DFT results

formula & space group & theory & permittivity at 633 nm (ε1) & permittivity at 633 nm (ε2) \\
\hline
Y4Pd3Pt & Pm, No. 6 & DFT (r2SCAN) & -1.9 & 14 \\
Dy4Ir7Ge6 & Im-3m & DFT (r2SCAN) & 22 & 16 \\
Ba2Ga3Si2 & C2/m & DFT (r2SCAN) & 8.1 & 19 \\
SrAl12 & I4/mmm, No. 139 & DFT (r2SCAN) & -42 & 32 \\
CaAu3Bi & Cmcm & DFT (r2SCAN) & -7.2 & 16 \\
LaSn2Ge & P4/mmm, No. 123 & DFT (r2SCAN) & -15 & 21 \\
LaNi2Cu4 & I4/mmm, No. 139 & DFT (r2SCAN) & -2.2 & 17 \\
BaMgAu2 & R-3m, No. 166 & DFT (r2SCAN) & -4.8 & 11 \\
BaPt2Sn & Pnma, No. 62 & DFT (r2SCAN) & -2.0 & 18 \\
Y6C2PTe3 & C2/m, No. 12 & DFT (r2SCAN) & 12 & 8.3 \\
Ca5ZnIn4 & P4/mmm, No. 123 & DFT (r2SCAN) & -7.9 & 12 \\
Hf4PdZn3 & P4/mmm, No. 123 & DFT (r2SCAN) & -2.0 & 24 \\
Sr2Pd2Ge & C2/c, No. 15 & DFT (r2SCAN) & -1.9 & 14 \\
BaPdIn6 & P4/mmm, No. 123 & DFT (r2SCAN) & -2.8 & 25 \\
Ba3Ni4Ge4 & Immm, No. 71 & DFT (r2SCAN) & -2.2 & 12 \\
CaAg2Ga2 & I4/mmm & DFT (r2SCAN) & -11 & 12 \\
Au2In3Al & P-4m2, No. 115 & DFT (r2SCAN) & 3.3 & 17 \\
Pt2CuAl & P4/mmm, No. 123 & DFT (r2SCAN) & -5.3 & 23 \\
Mg2Pt2Al & Immm, No. 71 & DFT (r2SCAN) & -5.4 & 4.8 \\
LaYNi2Si2 & P-3m1, No. 164 & DFT (r2SCAN) & -5.4 & 11 \\
LaCF & C2/m & DFT (r2SCAN) & 1.8 & 2.5 \\
SrMgSi2 & Pnma, No. 62 & DFT (r2SCAN) & 10 & 13 \\
Pd2In2Al & P-3m1, No. 164 & DFT (r2SCAN) & 0.62 & 18 \\
CaCo2B2 & Fddd & DFT (r2SCAN) & -0.87 & 20 \\
NiPdTe & Pnma, No. 62 & DFT (r2SCAN) & -4.5 & 16 \\
Mo2Rh3Ir3 & Amm2, No. 38 & DFT (r2SCAN) & 9.5 & 51 \\
BaCaPtSi3 & Fmmm & DFT (r2SCAN) & 2.5 & 9.3 \\
Mg3Bi & Pm-3m, No. 221 & DFT (r2SCAN) & -8.9 & 22 \\
BaMgZnSi2 & I-4m2, No. 119 & DFT (r2SCAN) & 13 & 17 \\
Ni6PdAl & P4/mmm, No. 123 & DFT (r2SCAN) & -12 & 21 \\
Mg2ZnAl & Cm, No. 8 & DFT (r2SCAN) & -36 & 19 \\
Sc2Hf2Zr3 & C2/m, No. 12 & DFT (r2SCAN) & 0.24 & 21 \\